Calculated properties

## Cu in place of Al at the Σ = 7 (321) symmetric tilt grain boundary (tilt axis [-111]) in CsCl-type NiAl, solute on the Al site 2.8 Å away from the interface plane, boundary area of 0.92 nm² per solute atom
r²SCAN results
remark: not checked against measurements
segregation energy from substitutional solution in the NiAl bulk (negative when the solute is bound): -0.04 eV

## reaction N2H4* → 2 NH2* on Ir(211) precovered with 1.6 (MeCp) per nm², simulation cell of 1.82 nm² in the surface plane
RPBE//rev-vdW-DF2 results
remark: not checked against measurements
energy change of the surface reaction, each species adsorbed on its own: -2.53 eV

## a-In-Ga-O (cation ratio In:Ga = 1:5), O atom (bonded to 3 Ga; 3.13 Å from the defect) at an O vacancy (charge 0; the missing O was bonded to 3 Ga; nearest metals Ga at 1.5 Å, Ga at 2.0 Å, Ga at 2.1 Å, In at 3.5 Å and Ga at 3.7 Å)
LAK on r2SCAN geometries results
remark: such values missed their lab check; a learned potential made the glass
¹⁷O NMR quadrupolar coupling parameter C_Q: 5.13 MHz

## aqueous Ta–O cleavage reaction between NH2OH (reacting at its O site) and TaO(OH)2-OTaO(OH)2 (a molecular model of Ta2O5), 3 additional explicit water molecules, 1 M etchant, pathway in which the metal first binds the incoming group
PBE0-D3(BJ)/SMD//B3LYP-D4 results
remark: this method missed its lab check; includes the metal's uptake of water; the metal may hold too few waters; forms with a further bridge, which can be much lower, were left out
relative Gibbs energy of the post-reaction complex (25 °C, separated reactants as zero): -39.0 kJ mol⁻¹

## wurtzite gallium mononitride, phosphorus-calcium pair (PN–CaGa), most stable geometry for each charge state
r²SCAN results
remark: not checked against measurements
P_min (q = 0), lowest principal value of the elastic dipole tensor Pij (P > 0 for expansion): 17.8 eV
intermediate principal elastic dipole component, charge 0 (sign convention: positive = expansive): 36.0 eV
maximum eigenvalue of the elastic dipole tensor Pij for q = 0 (positive = expansive): 36.0 eV

## orthorhombic (Pca2_1) HfO2(001) ferroelectric capacitor with W(110) electrodes at zero bias, 10 cation layers in the film, W (bcc, Im-3m) strained to the film's in-plane lattice, sharp-interface monodomain model, P defined with respect to cubic fluorite
RPBE on r2SCAN+rVV10 geometries results
remark: the same calculation in HSE06 missed its lab check
electron barrier Φe at the interface with negative bound polarization charge: 1.73 eV
electron barrier height for polarization directed toward the interface: 2.18 eV
p-type Schottky barrier with polarisation pointing away from the interface: 2.85 eV
Schottky barrier for holes ΦBp (P toward the contact): 2.39 eV

## a-Ga-Zn-O (cation ratio Ga:Zn = 5:1), Ga atom (bonded to 4 O; 3.69 Å from the defect) at interstitial H (charge +1; as a hydroxyl; nearest metals Ga at 2.3 Å, Ga at 2.3 Å, Ga at 2.5 Å, Ga at 3.3 Å and Ga at 3.3 Å)
HSE06 on r2SCAN geometries results
remark: such values missed their lab check; a learned potential made the glass
⁷¹Ga quadrupole coupling constant (C_Q): 15.9 MHz

## metathesis reaction SiH3N(CH3)2 + SnCl4 → SiH2ClN(CH3)2 + SnHCl3 in the gas phase
transition-state theory with Eckart tunneling on PBE0-D3(BJ)//ωB97X-D3(BJ) results
remark: not checked against measurements
log10 of the high-pressure-limit rate constant (cm³ molecule⁻¹ s⁻¹) at 100 °C: -25.4
log10 of the high-pressure-limit rate constant (cm³ molecule⁻¹ s⁻¹) at 200 °C: -23.2
log10 of the high-pressure-limit rate constant (cm³ molecule⁻¹ s⁻¹) at 300 °C: -21.7
log10 of the high-pressure-limit rate constant (cm³ molecule⁻¹ s⁻¹) at 400 °C: -20.7

## cyclo[C(CH3)(SiCl)CHCHCHCH] adsorbed on Si-terminated ZrSi2(021) (axes c < a < b)
RPBE//rev-vdW-DF2 results
remark: the same calculation in rev-vdW-DF2 missed its lab check
ΔEf [CH4(g)/SiH4(g)/HCl(g)/H2(g) reference]: 6.88 eV

## amorphous 2:3:1 indium-gallium-zinc oxide, O atom (bonded to 2 In, 1 Ga and 1 Zn; 2.60 Å from the defect) at interstitial H (charge -1; as H on metal; nearest metals Ga at 1.6 Å, In at 2.0 Å, Zn at 3.0 Å, Ga at 3.1 Å and In at 3.5 Å)
r²SCAN results
remark: such values missed their lab check; a learned potential made the glass; usually not the lowest form at this charge; includes a lasting rearrangement of the glass
¹⁷O NMR quadrupolar coupling parameter C_Q: -2.95 MHz
EFG asymmetry parameter η: 0.78

## aqueous Si-Sn oxidation by CH3CO3H (SiGeSn cluster model: SiH3-SnH3), 3 extra explicit H2O, [etchant] = 1 M, multistep oxidation pathway
r2SCAN-D4/SMD//B3LYP-D4 results
remark: this method missed its lab check; no saddle was found, so a constrained structure stands in for it
Gibbs energy of activation Δ‡G for TS1 measured from the isolated reactants (formation of the Si-O bond, 25 °C): 82.0 kJ mol⁻¹

## α-cristobalite SiO2(101) with 4.9 single silanols per nm², C atom (in C6H19N3Sb; bonded to 3 H and N; C-N 1.48 Å; one of 2 alike) of reacted Sb(NMe2)3 (turned into C6H19N3Sb (with H from the slab, on O)), coverage 0.61 per nm²
HSE06 ΔSCF on r2SCAN+rVV10 geometries results
remark: not checked against measurements; other products may be lower; less sure, as electrons probably drifted into a level that the hole pulls down
core-level C 1s binding-energy shift (relative to C bonded to 3 H and N in gaseous Sb(NMe2)3): 0.87 eV

## pyridine adsorbed on 4H-SiC(000-1), with one H on each top C atom, 1.02 intact molecules per nm²
RPBE-D3//r2SCAN+rVV10 results
remark: not checked against measurements
Ead (negative values indicate attraction to the surface): -0.45 eV

## bixbyite diindium trioxide (Ia-3), zirconium-nitrogen pair (ZrIn–NO), most stable geometry for each charge state
r²SCAN results
remark: not checked against measurements
relaxation volume of the defect with charge 0: 1.1 Å3
minimum dE_f/dε over defect orientations for biaxial tensile strain in the (001) plane, charge state 0: -24 meV/%
(dE_f/dε_∥)_max over orientations, (001) biaxial strain, tension positive, q = 0: -3 meV/%
strain sensitivity of the defect formation energy under [110] uniaxial tensile stress, signed minimum over orientations (q = 0): -16 meV/%
strain derivative of the defect formation energy for uniaxial stress along [110] (tensile strain positive), charge state 0, maximum over defect orientations: 0 meV/%

## unmodified AlN (10-10) surface, ordered monolayer of the carboxylic acid C13H23F3O2 (R-COOH → RCOO* + H*, R = 12,12,12-trifluorododecyl, H* on a surface anion), molecular coverage 2.59 nm⁻², 2 per periodic cell
r2SCAN+rVV10 on rev-vdW-DF2 geometries results
remark: this kind of calculation missed its lab check; such changes were mostly too negative
coating-induced work function change Δφ from the vacuum level shift under flat-band conditions: -1.06 eV

## tetragonal BaTiO3 (P4mm), interstitial W
r²SCAN results
remark: the perfect host is probably unstable at 0 K; the guest may have taken a host atom's site; this charge state isn't settled
tungsten Bader net charge at a total defect charge of 0: 2.25 e